{"formula": "reaction Rh(MeCp)* + H* → Rh* + MeCpH* on Rh(100)", "case": "MeCpH: 1-methylcyclopentadiene", "xc": "harmonic transition-state theory on optB88-vdW//rev-vdW-DF2", "remark": "the same calculation in rev-vdW-DF2 missed its lab check on barriers; a ligand is bound by another atom than usual; an adsorbate's ring lies on the surface, and has nearly left its metal; the saddle is only one stage's, and another may be higher; the barrier may be far too high, as the path may not begin at the reactant's lowest pose; DFT didn't follow the whole path", "common logarithm of the rate constant of the forward reaction in s⁻¹ per site, at 200 °C and unit coverages": -2.2, "common logarithm of the rate constant of the forward reaction in s⁻¹ per site, at 300 °C and unit coverages": 0.4, "common logarithm of the rate constant of the forward reaction in s⁻¹ per site, at 400 °C and unit coverages": 2.3}
{"formula": "BF3* dissociation to BF2* + F* at the (100) surface of iridium", "xc": "harmonic transition-state theory on rev-vdW-DF2", "remark": "this method missed its lab check on barriers", "log10 k_fwd (s⁻¹) at 200 °C": 4.7, "log10 k_fwd (s⁻¹) at 300 °C": 5.8, "log10 k_fwd (s⁻¹) at 400 °C": 6.6, "base-10 logarithm of the per-site reverse rate constant in s⁻¹ at 300 °C and unit coverages": 10.6, "log10 of the reactive uptake coefficient per gas-surface collision at T = 300 °C": -7.2}